Crystal; Space group; Case; Method; Remark; Result
clean Si(001)-(2×1) with a subsurface Sn atom under the reaction site; -; reaction PH3(g) → PH2* + H* (dissociative adsorption) at the two atoms of one dimer (bare Si and bare Si), 2.36 nm² surface cell; rev-vdW-DF2//r2SCAN+rVV10; not checked against measurements; reaction energy ΔE, separated reactants → product -2.09 eV
hydroxylated (1̄11) surface of monoclinic ZrO₂, with 4.5 bridging OH groups per nm²; -; tetrakis(dimethylamido)hafnium adsorbed, supercell area 1.33 nm², p_gas = 10 Pa; transition-state theory on ωB97M-V//r2SCAN+rVV10; "not checked against measurements; includes a rearrangement of the surface"; log10 of the equilibrium fractional coverage by the intact molecule at 250 °C, ignoring reactions 0.0
intermediate in the aqueous oxidation of the Si-H bond of Si-H at a corner of a ten-atom cage cut from silicon and capped with H, as on a (111) face (a cluster model of silicon) by HO2⁻; -; "3 further explicit waters, etchant at 1 mol/L, multistep oxidation; at this point: adduct"; ωB97M-V/SMD//B3LYP-D4; -; "Wiberg bond index (WBI) for the Si-H bond to the departing group 0.89; q_IAO(central Si) 0.42 e; IAO-derived partial atomic charge on the H being displaced -0.15 e; Wiberg bond order of the new Si–O bond 0.40"
one W atom on a free-standing trigonal-prismatic (1H) MoS₂ monolayer missing one S atom from its upper face; -; -; RPBE on r2SCAN+rVV10 geometries; "not checked against measurements; from below, a trap on the path costs more to leave; assumes that the spin changes freely"; "through-layer migration barrier for an atom landing on the upper face, relative to its landing site 3.22 eV; bottom-to-top penetration barrier (Eb) from the as-landed adsorbed state 2.80 eV"
amorphous In-Ga-Zn oxide (In:Ga:Zn = 2:1:1); -; "In atom (bonded to 6 O; 2.22 Å from the defect) at an O vacancy (charge +2; the missing O was bonded to 4 In; nearest metals In at 2.1 Å, In at 2.2 Å, In at 2.6 Å, In at 2.9 Å and In at 3.5 Å)"; DFT-r2SCAN; "not checked against measurements; a learned potential made the glass; without the cell's charged background, about 0.2 eV higher per unit of positive charge; with the core hole its sign may differ"; "initial-state ΔBE(In 1s) vs. the In mean in the defect-free film 0.33 eV; defect-induced initial-state shift in the In 1s binding energy of the same atom 0.16 eV"
polar orthorhombic (space group No. 29, Pca2_1) ZrO₂ containing Mo on 12.5% of cation sites and compensating cation-site vacancies on 6.25% of cation sites; -; no applied stress, one SQS realization with cell contents Zr₂₆Mo₄O₆₄; DFT-HSE06; "not checked against measurements; the polar phase is strongly distorted"; "lattice parameter a 5.362 Å; lattice parameter b 5.035 Å; lattice parameter c 5.102 Å"
gaseous AlBr3(PMe3); -; name: tribromo(trimethylphosphine)aluminium; ωB97M-V//ωB97X-D3(BJ); -; "aluminum 3s content of the orbital containing the added electron in the relaxed negative ion 39 %; bromine 4p content of the orbital containing the added electron in the relaxed negative ion 31 %; aluminum 3p content of the orbital containing the added electron in the relaxed negative ion 22 %; fraction of the excess-electron orbital not spanned by the occupied free-atom shells at the anion equilibrium geometry 5 %; root-mean-square radius of the excess electron's orbital at the optimized anion geometry 2.4 Å"
V_O in a-In-Ga-O (In:Ga = 1:2); -; avg. of 6 O sites, NN = 3 Ga; DFT-HSE06; "a learned potential made the glass; not checked against measurements; the RPA puts such levels lower in energy; some of its traps are shallow in r2SCAN, and may ionise in a larger cell"; "(0/2+) CTL below the CBM -0.08 eV; CTL (+2/0) depth from the CBM, including any downhill hop at each charge -0.19 eV; E_CBM − E(+2/0) with both charge states at the same site -0.01 eV"
amorphous Al₂O₃ with 7.2 OH/nm²; -; "reaction [C6H6N]* + Mo(cht)(CO)3 → [C6H6N]Mo(cht)(CO)2* + CO (Mo(cht)(CO)3 = tricarbonyl(cycloheptatriene)molybdenum) at a full inhibitor layer of aniline (bound by aniline + OH* → C6H6N* + H2O; 4.5 per nm²), less one molecule per cell,, supercell area 1.11 nm², p_gas = 10 Pa"; transition-state theory on ωB97M-V//r2SCAN+rVV10; "not checked against measurements; a spectator ligand has slipped on or left its metal; from a constrained structure, not a true saddle; one patch of a glass that a learned potential made; the slab has a lower form; with estimated vibrations"; "Arrhenius activation energy referenced to the adsorbed state at 250 °C 2.00 eV; log k (base 10, k in s⁻¹) for the surface reaction from the adsorbed state at 250 °C -7.4; decadic logarithm of the reaction probability per incident molecule at 250 °C -18.8"
fluorinated monoclinic HfO2(-111), with 18.3 F per nm²; -; one impact of a neutral 35 eV Ar atom, incident along the normal, aimed at a point 0.1 Å from the highest Hf atom, on a line that passes 0.54 Å from F 1.8 Å above the top and 0.10 Å from Hf at the top, slab at 0 K, depths below the host's highest atom, negative above it; r2SCAN molecular dynamics; one trajectory, not a mean; "E_kin,slab(t = 36 fs) 15.24 eV; E_kin,slab(t = 49.5 fs) 18.82 eV; E_kin,slab(t = 78.9 fs) 12.88 eV; E_kin,slab(t = 106.6 fs) 9.40 eV; E_kin,slab(t = 146.3 fs) 8.88 eV; E_kin,slab(t = 172.2 fs) 9.61 eV"
cobalt monoxide (CoO); R3m; -; RPBE//rev-vdW-DF2; "has imaginary modes; open d shells are described poorly without a U; on a k-mesh that can miss the band edges"; calculated band gap 0.16 eV
gas-phase bond fission of CuCl(NH₂) yielding Cu(NH₂) + Cl; -; -; ωB97M-V//ωB97X-D3(BJ); "not checked against measurements; the double hybrid and the other functionals disagree"; bond cleavage energy at 0 K 3.50 eV